gaseous Mo(PMe3), name: (trimethylphosphine)molybdenum | binary-encounter-Bethe (BEB) theory on G0W0 levels//ωB97X-D3(BJ) (remark: not checked against measurements; a ground state's spin is unsure) | electron collisional ionisation rate coefficient in a Maxwellian plasma with kT_e = 2 eV: 4.8e-15 m³/s | electron collisional ionisation rate coefficient in a Maxwellian plasma with kT_e = 3 eV: 1.8e-14 m³/s | electron collisional ionisation rate coefficient in a Maxwellian plasma with kT_e = 5 eV: 6.3e-14 m³/s | electron collisional ionisation rate coefficient in a Maxwellian plasma with kT_e = 10 eV: 2.1e-13 m³/s